Simulation summary

With r²SCAN, we obtain for $\mathrm{As_{O}}$ in sapphire (alumina) (most stable geometry for each charge state) (remark: not checked against measurements) a min eig(P$_{ij}$), elastic dipole tensor, q = +1, E$_{F}$ − E$_{VBM}$ = 0 (positive for expansion) of 21.4 eV, an intermediate principal value of the force dipole tensor (elastic dipole, positive for dilation of the crystal) in the +1 charge state, E$_{F}$ at the valence band top of 27.9 eV and a most positive principal value of the elastic dipole tensor for charge state +1, Fermi level pinned at the VBM (positive for an expansive defect) of 44.9 eV.

Calculations on $\mathrm{Mn_{i}}$ in orthorhombic disilicon dinitride oxide (space group Cmc2$_{1}$) (in the lowest-lying minimum on its diffusion path) with GGA-PBEsol (remark: the supercell may bias an open shell's anisotropy; not checked against measurements) yield a min eig(P$_{ij}$), elastic dipole tensor, q = +2, E$_{F}$ − E$_{VBM}$ = 0 (positive for expansion) of -11.5 eV, an intermediate principal value of the force dipole tensor (elastic dipole, positive for dilation of the crystal) in the +2 charge state, E$_{F}$ at the valence band top of -9.8 eV and a most positive principal value of the elastic dipole tensor for charge state +2, Fermi level pinned at the VBM (positive for an expansive defect) of -8.0 eV.

Calculations on $\mathrm{V_{Ga}}$ in wurtzite gallium nitride (space group P6$_{3}$mc) (most stable geometry for each charge state) with r²SCAN (remark: not checked against measurements) yield a min eig(P$_{ij}$), elastic dipole tensor, q = -1, E$_{F}$ − E$_{VBM}$ = 0 (positive for expansion) of 0.9 eV, an intermediate principal value of the force dipole tensor (elastic dipole, positive for dilation of the crystal) in the -1 charge state, E$_{F}$ at the valence band top of 1.0 eV and a most positive principal value of the elastic dipole tensor for charge state -1, Fermi level pinned at the VBM (positive for an expansive defect) of 6.4 eV.

Calculations on $\mathrm{W_{Hf}}$ in m-hafnium oxide (most stable geometry for each charge state) with HSE (remark: the supercell may bias an open shell's anisotropy; not checked against measurements) yield a lowest eigenvalue of the elastic dipole tensor in charge state 0 (positive for lattice expansion) of -5.3 eV, a P$_{2}$ (q = 0), elastic dipole tensor eigenvalue with P$_{1}$ ≤ P$_{2}$ ≤ P$_{3}$ (positive for expansion) of -4.4 eV and a P$_{1}$ in the 0 charge state (elastic dipole principal values ordered P$_{1}$ ≥ P$_{2}$ ≥ P$_{3}$, positive for dilatation of the crystal) of -2.2 eV.

Calculations on interstitial H in C (space group Fd-3m) (in its lowest form at each charge) with HSE yield a min eig(P$_{ij}$), elastic dipole tensor, q = +1, E$_{F}$ − E$_{VBM}$ = 0 (positive for expansion) of 5.5 eV, an intermediate principal value of the force dipole tensor (elastic dipole, positive for dilation of the crystal) in the +1 charge state, E$_{F}$ at the valence band top of 5.8 eV and a most positive principal value of the elastic dipole tensor for charge state +1, Fermi level pinned at the VBM (positive for an expansive defect) of 19.1 eV.

Calculations on Zn on Si's site next to interstitial Na in diamond cubic Si (space group Fd-3m) (in its lowest form at each charge) with HSE yield a lowest eigenvalue of the elastic dipole tensor in charge state 0 (positive for lattice expansion) of 6.6 eV, a P$_{2}$ (q = 0), elastic dipole tensor eigenvalue with P$_{1}$ ≤ P$_{2}$ ≤ P$_{3}$ (positive for expansion) of 12.3 eV and a P$_{1}$ in the 0 charge state (elastic dipole principal values ordered P$_{1}$ ≥ P$_{2}$ ≥ P$_{3}$, positive for dilatation of the crystal) of 13.1 eV.

Calculations on In on Sn's site next to interstitial H in rutile SnO2 (space group P42/mnm) (in its lowest form at each charge) with r²SCAN (remark: not checked against measurements) yield a lowest eigenvalue of the elastic dipole tensor in charge state 0 (positive for lattice expansion) of 4.6 eV, a P$_{2}$ (q = 0), elastic dipole tensor eigenvalue with P$_{1}$ ≤ P$_{2}$ ≤ P$_{3}$ (positive for expansion) of 7.7 eV and a P$_{1}$ in the 0 charge state (elastic dipole principal values ordered P$_{1}$ ≥ P$_{2}$ ≥ P$_{3}$, positive for dilatation of the crystal) of 10.7 eV.

Calculations on $\mathrm{He_{i}}$ in alpha-quartz silica (space group P3$_{2}$21) (in the lowest-lying minimum on its diffusion path) with r²SCAN (remark: not checked against measurements) yield a lowest eigenvalue of the elastic dipole tensor in charge state 0 (positive for lattice expansion) of 1.2 eV, a P$_{2}$ (q = 0), elastic dipole tensor eigenvalue with P$_{1}$ ≤ P$_{2}$ ≤ P$_{3}$ (positive for expansion) of 2.3 eV and a P$_{1}$ in the 0 charge state (elastic dipole principal values ordered P$_{1}$ ≥ P$_{2}$ ≥ P$_{3}$, positive for dilatation of the crystal) of 3.5 eV.

With HSE, we obtain for the $\mathrm{P_{C}}$-$\mathrm{V_{C}}$ complex in 4H-silicon carbide (most stable geometry for each charge state) (remark: not checked against measurements) a min eig(P$_{ij}$), elastic dipole tensor, q = -1, E$_{F}$ − E$_{VBM}$ = 0 (positive for expansion) of -4.8 eV, an intermediate principal value of the force dipole tensor (elastic dipole, positive for dilation of the crystal) in the -1 charge state, E$_{F}$ at the valence band top of 19.4 eV and a most positive principal value of the elastic dipole tensor for charge state -1, Fermi level pinned at the VBM (positive for an expansive defect) of 29.6 eV.

With DD-r2SCAN, we obtain for $\mathrm{O_{i}}$ in bixbyite indium oxide (space group Ia$\bar{3}$) (most stable geometry for each charge state) (remark: not checked against measurements) a min eig(P$_{ij}$), elastic dipole tensor, q = +2, E$_{F}$ − E$_{VBM}$ = 0 (positive for expansion) of 7.1 eV, an intermediate principal value of the force dipole tensor (elastic dipole, positive for dilation of the crystal) in the +2 charge state, E$_{F}$ at the valence band top of 12.7 eV and a most positive principal value of the elastic dipole tensor for charge state +2, Fermi level pinned at the VBM (positive for an expansive defect) of 17.8 eV.

Calculations on $\mathrm{Sn_{La}}$ in hexagonal lanthanum oxide (space group P$\bar{3}$m1) (most stable geometry for each charge state) with r²SCAN (remark: not checked against measurements) yield a min eig(P$_{ij}$), elastic dipole tensor, q = +1, E$_{F}$ − E$_{VBM}$ = 0 (positive for expansion) of -7.2 eV, an intermediate principal value of the force dipole tensor (elastic dipole, positive for dilation of the crystal) in the +1 charge state, E$_{F}$ at the valence band top of -7.2 eV and a most positive principal value of the elastic dipole tensor for charge state +1, Fermi level pinned at the VBM (positive for an expansive defect) of 2.1 eV.

With DD-r2SCAN, we obtain for $\mathrm{Se_{O}}$ in beta-gallium oxide (most stable geometry for each charge state) (remark: not checked against measurements) a lowest eigenvalue of the elastic dipole tensor in charge state 0 (positive for lattice expansion) of 15.4 eV, a P$_{2}$ (q = 0), elastic dipole tensor eigenvalue with P$_{1}$ ≤ P$_{2}$ ≤ P$_{3}$ (positive for expansion) of 18.0 eV and a P$_{1}$ in the 0 charge state (elastic dipole principal values ordered P$_{1}$ ≥ P$_{2}$ ≥ P$_{3}$, positive for dilatation of the crystal) of 24.8 eV.

With r²SCAN, we obtain for the $\mathrm{Al_{Zn}}$-$\mathrm{V_{Zn}}$ complex in monoclinic IGZO (space group P2/m) (cation-ordered cell, minimum-energy defect configuration for every charge state) (remark: not checked against measurements) a min eig(P$_{ij}$), elastic dipole tensor, q = -1, E$_{F}$ − E$_{VBM}$ = 0 (positive for expansion) of -10.6 eV, an intermediate principal value of the force dipole tensor (elastic dipole, positive for dilation of the crystal) in the -1 charge state, E$_{F}$ at the valence band top of -6.7 eV and a most positive principal value of the elastic dipole tensor for charge state -1, Fermi level pinned at the VBM (positive for an expansive defect) of -5.9 eV.

With RPBE, we obtain for $\mathrm{Cd_{Ni}}$ in MnP-type nickel monosilicide (remark: not checked against measurements) a lowest principal elastic dipole moment (positive sign: defect expands the lattice) of 11.1 eV, an intermediate principal elastic dipole component (sign convention: positive = expansive) of 14.9 eV and a largest eigenvalue of the defect force-dipole tensor (positive when the defect expands the lattice) of 15.0 eV.

Calculations on K on Zn's site in wurtzite ZnO (space group P63mc) (in its lowest form at each charge) with DD-r2SCAN (remark: not checked against measurements) yield a lowest eigenvalue of the elastic dipole tensor in charge state 0 (positive for lattice expansion) of 12.7 eV, a P$_{2}$ (q = 0), elastic dipole tensor eigenvalue with P$_{1}$ ≤ P$_{2}$ ≤ P$_{3}$ (positive for expansion) of 13.8 eV and a P$_{1}$ in the 0 charge state (elastic dipole principal values ordered P$_{1}$ ≥ P$_{2}$ ≥ P$_{3}$, positive for dilatation of the crystal) of 15.6 eV.

With HSE, we obtain for the $\mathrm{Ga_{Al}}$-$\mathrm{O_{N}}$ complex in wurtzite aluminum nitride (most stable geometry for each charge state) (remark: not checked against measurements) a min eig(P$_{ij}$), elastic dipole tensor, q = -1, E$_{F}$ − E$_{VBM}$ = 0 (positive for expansion) of 2.9 eV, an intermediate principal value of the force dipole tensor (elastic dipole, positive for dilation of the crystal) in the -1 charge state, E$_{F}$ at the valence band top of 8.8 eV and a most positive principal value of the elastic dipole tensor for charge state -1, Fermi level pinned at the VBM (positive for an expansive defect) of 15.3 eV.